Calculated properties

r²SCAN run on Ba₆PtRu₂O₁₂Cl₂ (P-3m1, #164) finished: mean on-site interatomic force constant (IFC) for Ba = 86 N/m, mean on-site interatomic force constant (IFC) for Pt = 703 N/m, mean on-site interatomic force constant (IFC) for Ru = 598 N/m, mean on-site interatomic force constant (IFC) for O = 178 N/m, mean on-site interatomic force constant (IFC) for Cl = 30 N/m
r2SCAN+rVV10 run on AuS (C2/m, #12) finished: mean on-site interatomic force constant (IFC) for Au = 178 N/m, mean on-site interatomic force constant (IFC) for S = 174 N/m
r²SCAN run on BaSc₂O(BO₃)₂ (R32, #155) (remark: signs depend on the cell's orientation) finished: electronic EO coefficient r11^el = -1.57 pm/V, electronic EO coefficient r41^el = 0.00 pm/V
r²SCAN run on cristobalite-type BAsO₄ finished: computed minimum vertical gap between the valence and conduction bands = 6.00 eV